We ran r²SCAN+rVV10 on LiAgBeF₄ in I-4 and found that its computed Kane energy E_P of the lowest direct interband transition is 0.00 eV.

We ran DFT-r2SCAN on Y₂C₂H₃ in C2/m and found that its D_calc is 4.46 g/cm³, its decomposition energy ΔE_d (compound minus competing phases) is 91 meV/atom, its atomization energy per atom is 4.86 eV atom⁻¹ and its electronic DOS g(E_F) is 0.21 per eV per atom.